First-principles data

1. InGaZnO₄ in the amorphous phase, In atom (with a share of the trapped electrons; neighbours O at 2.10, 2.31 and 2.43 Å; nearest metal Zn at 2.64 Å; 2.85 Å from the defect) at interstitial H (charge -1; as a hydroxyl; nearest metals Ga at 2.3 Å, Ga at 2.5 Å, Zn at 2.8 Å, In at 2.9 Å and In at 3.0 Å): HSE06 on r2SCAN geometries (remark: such values missed their lab check, which had only other elements; a learned potential made the glass; it may ionize in a larger cell; metals trap two of the electrons, and in HSE06 such forms are almost never as stable as charge +1; includes a lasting rearrangement of the glass) nuclear quadrupole interaction constant C_Q(¹¹⁵In) -449 MHz, electric-field-gradient (EFG) asymmetry η 0.52